Calculations on BaHgSb₂ (P4/nmm, no. 129) with HSE06 yield a computed band gap of 0.00 eV.